Simulation summary

crystal & functional & remark & result & measured \\
\hline
largely disordered Tl3Mo/a-Al2O3 & r2SCAN with HSE06 band edges & a learned potential made the glass; doubtful & p-type barrier height 4.518 eV & - \\
Pd3Cu/a-ZrO2 & DFT-r2SCAN & a learned potential made the glass & metal work function after separation from the dielectric 4.788 eV; unrelaxed work of adhesion 1.335 J m⁻² & - \\
hexagonal SrAgP(10-10) grown on zinc-blende zinc telluride (100) & r2SCAN+rVV10 with HSE06 band edges & - & valence band offset ΔE_v (positive if lower in ZnTe) 0.91 eV; conduction band offset ΔE_c (positive if lower in ZnTe) -0.18 eV & - \\
Ni2In–β-Ga2O3(-201) interface & DFT-r2SCAN & - & specific interfacial energy 0.85 J m⁻² & - \\
tetragonal copper aluminum disulfide (103) grown on orthorhombic distrontium germanide (100) & r2SCAN+rVV10 with HSE06 band edges & - & valence band offset ΔE_v (positive if lower in Sr2Ge) -1.15 eV; conduction band offset ΔE_c (positive if lower in Sr2Ge) 1.20 eV & - \\
monolayer hafnium diselenide/nickel monoaluminide (110) & r2SCAN+rVV10 with HSE06 band edges & this method failed a lab check: a barrier's change between two contacts, against spectra & n-type barrier height 0.304 eV; p-type barrier height 0.832 eV & - \\
Sb(0001) on IrO2(100) (rutile structure) & r2SCAN+rVV10 & - & interface spacing 1.08 Å & - \\
orthorhombic yttrium borate (100) grown on orthorhombic BaPdS2(110) & r2SCAN+rVV10 with HSE06 band edges & - & valence band offset ΔE_v (positive if lower in BaPdS2) -2.09 eV; conduction band offset ΔE_c (positive if lower in BaPdS2) 3.83 eV & - \\
ZrSi2 on Si(001) & r2SCAN with HSE06 band edges & this method failed its lab check & n-type barrier height 0.33 eV; p-type barrier height 0.79 eV & ZrSi2 on Si: Schottky barrier for electrons = 0.55 eV (n-type Si), Schottky barrier for holes = 0.55 eV (p-type Si) \\
junction between La0.5Y0.5ScO3 and silver tantalate, coherently strained to (001)-oriented AgTaO3 & a dielectric-dependent hybrid + SOC & - & valence band offset ΔE_v (positive if lower in AgTaO3) -0.619 eV; calculated bandgap of La0.5Y0.5ScO3 6.361 eV; calculated bandgap of AgTaO3 3.324 eV & - \\
cubic ZrRh3(110) contact to chalcopyrite magnesium germanium phosphide (110) & r2SCAN+rVV10 with HSE06 band edges & this method failed a lab check: a barrier's change between two metals on one substrate & n-type barrier height 1.15 eV; p-type barrier height 0.94 eV & - \\
2D heterostructure MoSi2N4/PbFI & r2SCAN+rVV10 with HSE06 band edges & - & conduction band offset ΔE_c (positive if lower in PbFI) 0.611 eV & - \\
ScIr2–silicon(111) interface & r2SCAN with HSE06 band edges & this method failed its lab check & n-type barrier height 0.64 eV; p-type barrier height 0.48 eV & - \\
rhombohedral antimony triiodide (0001) grown on wurtz-stannite Cu2CdSiS4(010) & r2SCAN+rVV10 with HSE06 band edges & - & valence band offset ΔE_v (positive if lower in Cu2CdSiS4) -0.37 eV; conduction band offset ΔE_c (positive if lower in Cu2CdSiS4) -0.54 eV & - \\
Zr3Au/a-HfO2 & DFT-r2SCAN & a learned potential made the glass & metal work function after separation from the dielectric 3.438 eV; unrelaxed work of adhesion 3.490 J m⁻² & - \\
cubic boron arsenide (110) grown on trirutile magnesium tantalate (101) & r2SCAN+rVV10 with HSE06 band edges & - & valence band offset ΔE_v (positive if lower in MgTa2O6) 3.86 eV; conduction band offset ΔE_c (positive if lower in MgTa2O6) 1.17 eV & - \\
largely disordered Pb3Ru/a-HfSiO4, interfacial oxygen 2 nm⁻² & r2SCAN with HSE06 band edges & a learned potential made the glass; doubtful & p-type barrier height 4.12 eV & - \\
cubic TbNiSb(100)/stannite Cu2CdSnTe4(001) interface & r2SCAN+rVV10 & - & ideal work of separation 1.67 J m⁻²; minimum distance across the interface d_min 2.58 Å; dipole potential step across the interface -0.78 eV & - \\
junction between InAlAs (In fraction 0.75) and InAsP (P fraction 0.375), coherently strained to (001)-oriented In0.8125Ga0.1875As & HSE06 + SOC & - & conduction band offset ΔE_c (positive if lower in In0.75Al0.25As) -0.158 eV; valence band offset ΔE_v (positive if lower in InAs0.625P0.375) 0.018 eV; calculated bandgap of In0.75Al0.25As 0.814 eV; calculated bandgap of InAs0.625P0.375 0.674 eV & - \\
monoclinic Hf2Te(100)/orthorhombic silver sulfate (001) interface & r2SCAN+rVV10 & this method failed a lab check: work of separation & ideal work of separation 1.76 J m⁻² & - \\
nickel(111) on Mg-terminated potassium magnesium fluoride (001) & r2SCAN+rVV10 & - & interface spacing 2.39 Å & - \\
Pd3Sn on InP(001) & r2SCAN with HSE06 band edges & this method failed its lab check & n-type barrier height 0.18 eV; p-type barrier height 1.16 eV & - \\
Mg3Nb/a-HfO2 & DFT-r2SCAN & a learned potential made the glass & metal work function after separation from the dielectric 3.405 eV & - \\
orthorhombic titanium monosilicide (210)/tetragonal tin dioxide (100) interface & r2SCAN+rVV10 & - & minimum distance across the interface d_min 1.69 Å; dipole potential step across the interface -1.58 eV & - \\